DFT results

- PbTiF6 (R-3m): HSE06 calculated lowest direct bandgap 6.11 eV
- TbOI (P4/nmm): HSE06 (remark: 4f levels left out) calculated lowest direct bandgap 4.67 eV
- Li2ZnTi3O8 (R3m): HSE06 calculated lowest direct bandgap 4.09 eV
- Cs3PdH4F (P4/mmm): HSE06 calculated lowest direct bandgap 3.21 eV
- MgSnF4 (P-1): HSE06 calculated lowest direct bandgap 4.69 eV
- lithium hexafluoroantimonate (LiSbF6) (R-3): HSE06 calculated lowest direct bandgap 7.77 eV
- PbBi2S4 (Imma): HSE06 calculated lowest direct bandgap 0.45 eV
- La(CN2)F (P6_3/mmc): HSE06 calculated lowest direct bandgap 3.87 eV